{"compound": "intermetallic Ni₅Cu₄", "space_group": "I4/mmm", "method": "r2SCAN meta-GGA", "volume per atom [Å³/atom]": 10.9}
{"compound": "intermetallic MgPd₂In₆", "space_group": "C2/m", "method": "r2SCAN meta-GGA", "volume per atom [Å³/atom]": 22.1}
{"compound": "Zn₃AuPdRhZr₃", "space_group": "P-6", "method": "r2SCAN meta-GGA", "volume per atom [Å³/atom]": 17.4}
{"compound": "intermetallic BaCa₂Y", "space_group": "P4/mmm", "method": "r2SCAN meta-GGA", "volume per atom [Å³/atom]": 44.7}